Computed values

| formula | space group | case | method | remark | result |
|---|---|---|---|---|---|
| beta-trisilicon tetranitride | - | hydrogen–titanium defect pair (Hᵢ–Ti_Si), charge -2, spin 1/2, about Cs symmetry, nucleus: N with 2 Si at 1.67 Å and 1 Ti at 1.93 Å, 1.93 Å from the atom with the most spin | HSE06 hybrid DFT | - | net p-electron spin within the atom's projector augmented-wave sphere -0.012 electrons |
| 4H-carborundum | - | iron at the silicon position (Fe_Si), 4H polytype, hexagonal (h) Si site, charge -1, 5 unpaired electrons, no free-carrier scattering, 1e20 defects/cm³ | r2SCAN + T-matrix and Boltzmann transport | this method missed its lab check on dopants that give free carriers; leaves out scattering by the defect's spin or reorientation | average mass-only phonon-defect scattering rate at 2 THz 0.076 ns⁻¹; average mass-only phonon-defect scattering rate at 3 THz 0.44 ns⁻¹; average mass-only phonon-defect scattering rate at 4 THz 1.8 ns⁻¹; average mass-only phonon-defect scattering rate at 6 THz 22 ns⁻¹; average mass-only phonon-defect scattering rate at 8 THz 100 ns⁻¹; average mass-only phonon-defect scattering rate at 12 THz 46 ns⁻¹ |
| amorphous Al2O3 with 7.2 OH per nm² | - | reaction O-[C3H9Si]* + MoO2Cl2 → O-MoOCl2(O[C3H9Si])* at a full inhibitor layer of (diethylamino)trimethylsilane (bound by SiMe3(NEt2) + H* → SiC3H9* + C4H11N; 2.7 per nm²), 1.11 nm² cell, gas at 10 Pa | transition-state theory on HSE06-D3(BJ)//r2SCAN+rVV10 | not checked against measurements; one patch of a glass that a learned potential made; the slab has a lower form; with estimated vibrations | log10 of the forward rate constant from the adsorbed state (s⁻¹) at 400 °C 1.8 |
| Si(100)-(2×1):H with H–Si–Si–H dimers | - | C atom (in C11H21O2; bonded to H, O and 2 C) of reacted 2,2,6,6-tetramethyl-3,5-heptanedione (enol) (turned into C11H21O2 (with H from the slab, on Si)), coverage 0.42 per nm² | HSE06 ΔSCF on r2SCAN+rVV10 geometries | its lab check passed, but had no case like this; other products may be lower | C 1s XPS binding energy referred to the vacuum level of the surface before adsorption and calibrated to a single measured peak 290.86 eV |
| ditantalum silicide (Ta₂Si) | I4/mcm, No. 140 | Ta–vacancy pair on the Si sublattice | r2SCAN + transition-state theory with r2SCAN vibrations | this method missed its lab check on diffusion in compounds; a lower path may exist | base-10 logarithm of the point-defect diffusivity (cm²/s) at 300 °C for migration within the basal plane -56.6 |
| a-SiO₂ with an OH site density of 4.1 sites/nm² | - | reaction O-H* + SiMe3(NHSiMe3) → O-SiMe3* + SiMe3(NH2) (SiMe3(NHSiMe3) = hexamethyldisilazane), 1.45 nm² cell | rev-vdW-DF2//r2SCAN+rVV10 | r2SCAN+rVV10 missed its lab check on barriers; one patch of a glass that a learned potential made; the reference surface relaxed to a lower form; the slab has a lower form | transition-state energy relative to the adsorbed state 0.52 eV; transition-state energy referenced to the reactants at infinite separation -0.56 eV; largest Ea from a path minimum 0.64 eV |
| monoclinic hafnium dioxide | - | chromium at the hafnium position (Cr_Hf), charge +1, spin 1/2, about C1 symmetry, nucleus: O with 1 Cr at 1.83 Å and 2 Hf at 2.10 to 2.12 Å, 1.83 Å from the atom with the most spin | PBEsol on HSE06 geometries | - | ¹⁷O Fermi contact term 2.90 MHz; anisotropic ¹⁷O hyperfine coupling constant b (A∥ = a + 2b) -5.36 MHz; electric quadrupole interaction constant eQV_zz/h of O-17 -3.32 MHz; N↑ − N↓ in the atom's Voronoi cell -0.004 electrons |
| regular Si-O bond near the a-SiO₂/a-InGaZnO₄ interface | - | 0.1 Å into the amorphous InGaZnO4 from interface 2, total charge 0, reaction: Si-O + H2 → Si-H + H-O | r2SCAN+rVV10 | one path at one site in one model; an end point may not be fully relaxed; more than one step, with one saddle converged; not checked against measurements | ETS relative to neutral site + H₂(g) 1.95 eV |
| sigma-5 (310)[001] symmetric tilt grain boundary in fcc Cu with Pd impurity | - | one solute atom per 0.81 nm² | r2SCAN meta-GGA | not checked against measurements | free surface segregation energy E_seg (bulk Cu substitutional reference, most stable site on either fracture surface, exothermic negative) -0.12 eV |
| reaction Ru(acac)* + O* → Ru(CH3C(O)CHC(CH2)O)* + OH* on Ru(10-15) | - | acac: acetylacetonate | r2SCAN+rVV10//rev-vdW-DF2 | the same calculation in rev-vdW-DF2 missed its lab check | energy barrier measured from the isolated adsorbed reactants 1.42 eV |
| the gas-phase reaction Mg(dmp)2 → Mg(dmp) + dmp | - | dmp: 3-dimethylaminopropyl | ωB97M-V//PBE0-D3(BJ) | not checked against measurements | enthalpy of bond dissociation at 298 K 334.3 kJ mol⁻¹; free energy change ΔG for the reaction at 298 K, 1 bar 268 kJ mol⁻¹; free energy change ΔG for the reaction at 500 K, 1 bar 221 kJ mol⁻¹; free energy change ΔG for the reaction at 700 K, 1 bar 175 kJ mol⁻¹ |
| Ge(100)-(2×1):H with one H per dimer atom | - | etch step (*Ge)2(*GeH)GeH + HF(g) + H2O(g) → (*Ge)2(*GeH)GeF + H2(g) + H2O(g) (HF replacing H, with H2O as the proton's relay), 1.28 nm² cell | r2SCAN+rVV10 | - | zero-point energy correction to the barrier relative to the adsorbed reactant -0.10 eV; zero-point energy correction to the TS energy with respect to the isolated reactants 0.06 eV; ΔZPE for co-adsorption of both molecules prior to reaction 0.16 eV; vibrational zero-point energy of the separated products relative to that of the separated reactants -0.12 eV |
| bare Mo(110) | - | surface Mo atom (bonded to 10 Mo, and to Cl of the adsorbate; level with the adsorbate-free surface's top heavy atom; one of 9 alike) beside reacted SnCl4 (split into Sn (on Mo) and 4 × Cl (on Mo)), coverage 0.89 per nm² | r2SCAN+rVV10 | other products may be lower | shortest Mo-Mo bond distance 2.63 angstrom; length of the longest molybdenum–molybdenum bond 3.18 angstrom; length of the Mo-Cl bond to the adsorbed species 2.59 angstrom |
| substitutional titanium impurity on a host site 4.6 Å below the stepped (211) face of iridium | - | - | BEEF-vdW on rescaled rev-vdW-DF2 geometries | the same calculation in rev-vdW-DF2 missed its lab check on pure metals | formation energy of substitutional Ti on the Ir site (referenced to the elemental solids) -2.43 eV |
| amorphous MgAl2O4 | - | reaction Al-O + H2O → Al-OH + H-O of one molecule with one Al-O bond, at the bond with the lowest transition state found | r2SCAN on r2SCAN+rVV10 geometries | barely checked against measurements; a learned potential made the glass; probably about 0.2 eV too low, to judge by coupled cluster on molecules; the search is unsure in glasses with a metal; the molecule may have easier ways to react; includes the molecule's move from another atom, where it may react more easily | Ea (from the molecule's lowest state next to the bond) 0.52 eV |
| Au_6 cluster on the clean TiN(100) surface | - | lowest form found, unreacted with the surface | DFT (PBEsol) | the same calculation in r2SCAN+rVV10 missed its lab check; a larger cell may hold a lower, longer shape | average adatom–adatom binding energy per atom of the cluster, isolated-adatom reference (positive = attractive) 0.36 eV; energy cost of splitting off one atom as an isolated adatom 0.45 eV; energy per atom above the bulk-metal reference 0.79 eV; E_bind per atom, free-atom reference (positive = stable) 2.94 eV; splitting energy into 4-atom + 2-atom adsorbed clusters 0.74 eV; splitting energy into 3-atom + 3-atom adsorbed clusters 1.02 eV |